DFT results

| Formula | Space group | System | Theory | Remark | Result |
|---|---|---|---|---|---|
| TaRuCu | I4mm | Mn_Ru, 1 in 9 | hybrid DFT (HSE06) | - | density of states within about 0.4 eV of the Fermi level 0.137 states/eV per atom |
| Ti4GaC3 | P63/mmc | N_C (site 2 of 2), 16.7% N | AM05 | - | density of states within about 0.4 eV of the Fermi level 0.322 states/eV per atom |
| PtAuAg2 | R-3m | - | DFT (r2SCAN) | doubtful | density of states within about 0.4 eV of the Fermi level 0.363 states/eV per atom |
| Na2RuF6 | P-31m | Cd_Na, 1 in 6 | AM05 | - | density of states within about 0.4 eV of the Fermi level 0.457 states/eV per atom; spin polarisation near the Fermi level -97.16 %; net spin moment of the cell 5 μB; largest spin moment on one atom 1.319 μB |
| monoclinic Pt3Si | - | - | rev-vdW-DF2 | - | density of states within about 0.4 eV of the Fermi level 0.338 states/eV per atom |
| La5As4Sb | Immm | - | DFT (r2SCAN) | - | density of states within about 0.4 eV of the Fermi level 0.105 states/eV per atom |
| Y2Pt | Pnma | - | DFT (PBEsol) | - | density of states within about 0.4 eV of the Fermi level 0.923 states/eV per atom |
| CaMgAl | C2/m | neutral Mg_Al, 36-atom cell | HSE12s | - | density of states within about 0.4 eV of the Fermi level 0.472 states/eV per atom |
| A15 Mo3Ge | - | - | HSE12 | - | density of states within about 0.4 eV of the Fermi level 0.372 states/eV per atom |
| ZrMn4In | F-43m | Ti_Zr, 1 in 4 | DFT (r2SCAN) | doubtful | density of states within about 0.4 eV of the Fermi level 0.578 states/eV per atom; spin polarisation near the Fermi level -2.17 %; net spin moment of the cell 52.27 μB; largest spin moment on one atom 3.715 μB |
| SrMnNiGe2 | I-4m2 | neutral Ni vacancy, 25-atom cell | DFT (PBEsol) | - | density of states within about 0.4 eV of the Fermi level 0.644 states/eV per atom; spin polarisation near the Fermi level 1.95 %; net spin moment of the cell 12.94 μB; largest spin moment on one atom 2.786 μB |
| Y3ZrRh4 | P4/mmm | neutral Rh vacancy (8-fold site), 32-atom cell | DFT (PBEsol) | - | density of states within about 0.4 eV of the Fermi level 0.625 states/eV per atom |
| Y4SnBi2 | I-42d | neutral C_i, 28-atom cell | r2SCAN+rVV10 | - | density of states within about 0.4 eV of the Fermi level 0.692 states/eV per atom |
| LaAu10Ag2 | P-1 | - | WC | - | density of states within about 0.4 eV of the Fermi level 0.297 states/eV per atom |
| PtPd8As2 | P-1 | - | DFT (PBEsol) | - | density of states within about 0.4 eV of the Fermi level 0.694 states/eV per atom |
| triclinic IrTe2 | P-1 | - | TM | - | density of states within about 0.4 eV of the Fermi level 0.419 states/eV per atom |
| SrAuAs | P-6m2 | neutral O interstitial, 36-atom cell | DFT (PBEsol) | - | density of states within about 0.4 eV of the Fermi level 0.166 states/eV per atom |
| CaIn6Sn | P4/mmm | - | DFT (PBEsol) | doubtful | density of states within about 0.4 eV of the Fermi level 0.427 states/eV per atom |
| IrCo4Al5 | Cmmm | - | mBEEF | - | density of states within about 0.4 eV of the Fermi level 0.414 states/eV per atom |
| Ca2Zn2In | P4/mbm | Ag substituting for In, 1 in 6 | hybrid DFT (HSE06) | - | density of states within about 0.4 eV of the Fermi level 0.475 states/eV per atom |
| Ru2AlSi | P4/mmm | Ir_Ru, 1 in 16 | HSEsol | - | density of states within about 0.4 eV of the Fermi level 0.189 states/eV per atom |
| TaSi7C8 | R3m | N substituting for C (site 7 of 8), 12.5% N | hybrid DFT (HSE06) | - | density of states within about 0.4 eV of the Fermi level 0.085 states/eV per atom |
| InGa3Sb4 | Pm-3m | - | LAK | - | density of states within about 0.4 eV of the Fermi level 0.521 states/eV per atom |
| TiPt4S4Se6 | P3m1 | neutral Ti_i, 45-atom cell | vdW-DF-cx | - | density of states within about 0.4 eV of the Fermi level 0.372 states/eV per atom |
| NiAu4Ag | P4/mmm | neutral He_i, 24-atom cell | r2SCAN-L | - | density of states within about 0.4 eV of the Fermi level 0.597 states/eV per atom |
| Sc2CS | P63/mmc | As_S, 1 in 8 | MS-B86bl | - | density of states within about 0.4 eV of the Fermi level 0.143 states/eV per atom |
| Zr3NbS8 | R-3m | neutral S interstitial, 24-atom cell | GFN1-xTB (tight binding) | - | density of states within about 0.4 eV of the Fermi level 0.705 states/eV per atom |
| TaW2Mo | F-43m | - | DFT (PBEsol) | - | density of states within about 0.4 eV of the Fermi level 0.456 states/eV per atom |
| V2GaC MAX phase | - | - | SCAN | - | density of states within about 0.4 eV of the Fermi level 0.555 states/eV per atom |
| GdAl2Si2 | P-3m1 | - | DFT (PBEsol) | - | density of states within about 0.4 eV of the Fermi level 0.694 states/eV per atom; spin polarisation near the Fermi level -54.07 %; largest spin moment on one atom 6.962 μB |
| Hf4Zr3N7 | C2/m | neutral Va_N (site 4 of 4), 42-atom cell | N12 | - | density of states within about 0.4 eV of the Fermi level 0.346 states/eV per atom |
| GeSi7C7Sn | Cm | neutral Ge_Si (site 5 of 7), 48-atom cell | hybrid DFT (HSE06) | - | density of states within about 0.4 eV of the Fermi level 0.068 states/eV per atom |